{"formula": "Ba4Ac2GeTe5", "sg": "P-3m1", "xc": "DFT-HSE06", "theoretical bandgap [eV]": 0.68}
{"formula": "chalcopyrite BeSiAs2", "xc": "DFT-HSE06", "theoretical bandgap [eV]": 1.65}
{"formula": "LiSbS2", "sg": "C2/m", "xc": "DFT-r2SCAN", "theoretical bandgap [eV]": 1.74}
{"formula": "LuSeCl", "sg": "P21/c", "xc": "DFT-PBE", "theoretical bandgap [eV]": 2.32}